Crystal  Case  Method  Remark  Potential energy referenced to the undisturbed surface and a distant projectile [eV]
bare Cu(111)  one impact of a neutral 50 eV Ar atom, incident at 55° from the normal, on a line that passes 1.03 Å from Cu at the top and 1.82 Å from Cu at the top, slab at 0 K, at the moment of the greatest force on the projectile  PBEsol on r²SCAN geometries  not checked against measurements; one trajectory, not a mean  13.04
uncovered W(100) substrate  one impact of a neutral 25 eV He atom, incident along the normal, on a line that passes 1.45 Å from W at the top and 1.70 Å from W at the top, slab at 0 K, at the moment of the greatest force on the projectile  PBEsol on r²SCAN geometries  not checked against measurements; one trajectory, not a mean  18.71
Cl:Si$_{0.5}$Ge$_{0.5}$(100)-2×1 with one terminal Cl on each of the two atoms of every dimer  one impact of a neutral 50 eV Ar atom, incident at 75° from the normal, on a line that passes 1.85 Å from Cl 1.9 Å above the top and 1.08 Å from Cl 2.0 Å above the top, slab at 0 K, at the moment of the greatest force on the projectile  r²SCAN+rVV10 on r²SCAN geometries  not checked against measurements; one trajectory, not a mean  6.88
initially bare TiN(100), after adding 8.4 O per nm²  one impact of a neutral 25 eV Ar atom, incident along the normal, on a line that passes 1.91 Å from O 0.2 Å above the top and 0.89 Å from N 2.0 Å below the top, slab at 0 K, at the moment of the greatest force on the projectile  r²SCAN+rVV10 on r²SCAN geometries  not checked against measurements; one trajectory, not a mean  14.35
amorphous SiO$_{2}$ with fluorine, reconstructed  one impact of a neutral 50 eV Ar atom, incident along the normal, aimed at a point 0.1 Å from the highest Si atom, on a line that passes 0.89 Å from F 0.8 Å above the top and 0.10 Å from Si 0.4 Å below the top, slab at 0 K, at the moment of the greatest force on the projectile  r2SCAN  not checked against measurements; one trajectory, not a mean; a learned potential made the glass  15.69
adsorbate-free amorphous InGaZnO$_{4}$  one impact of a neutral 35 eV Ar atom, incident along the normal, aimed at a point 0.1 Å from the middle of the widest gap between the top atoms, on a line that passes 1.13 Å from O 1.8 Å below the top and 1.83 Å from Zn 2.4 Å below the top, slab at 0 K, at the moment of the greatest force on the projectile  PBEsol on r²SCAN geometries  not checked against measurements; one trajectory, not a mean; a learned potential made the glass  17.89
AlN(0001):NH$_{2}$(0.75 ML)+NH$_{3}$(0.25 ML) on top Al atoms  one impact of a neutral 25 eV Ar atom, incident along the normal, on a line that passes 0.88 Å from H 0.5 Å above the top and 0.77 Å from H 0.3 Å above the top, slab at 0 K, at the moment of the greatest force on the projectile  RPBE on r²SCAN geometries  not checked against measurements; one trajectory, not a mean  9.56